Calculated properties

- Zr6RuTe2 [P31m], Cl substituting for Te, 1 in 6: r2SCAN meta-GGA density of states within about 0.4 eV of the Fermi level 0.754 states/eV per atom
- IrTiO4 [Pmn21], neutral Ti_{Ir}, supercell size: 48 atoms: DFT (PBEsol) density of states within about 0.4 eV of the Fermi level 0.276 states/eV per atom
- nickel trialuminide [Pnma], Fe_{Al} (3-fold site), doped with 2.08% iron: HSE03 density of states within about 0.4 eV of the Fermi level 0.259 states/eV per atom, spin polarisation near the Fermi level 0.56 %, net spin moment of the cell 2.862 μB, largest spin moment on one atom 2.979 μB
- W5Ta4 [I4/mmm], Nb_{W} (next to 8 W), 1-in-15 replacement: r2SCAN+SOC density of states within about 0.4 eV of the Fermi level 0.724 states/eV per atom
- Pd6Sb2P [P31m]: r2SCAN+rVV10 density of states within about 0.4 eV of the Fermi level 0.521 states/eV per atom
- NbTa2ZrN4 [P-6m2]: MS-B86bl density of states within about 0.4 eV of the Fermi level 0.241 states/eV per atom
- AlTa2Ti2C3 [P3m1], N_{C} (site 2 of 6), doped with 16.7% nitrogen: HSE06 hybrid DFT density of states within about 0.4 eV of the Fermi level 0.263 states/eV per atom
- Al3Mo2V2 [R-3m], neutral v_{Mo}, supercell size: 28 atoms: DFT-LDA density of states within about 0.4 eV of the Fermi level 0.663 states/eV per atom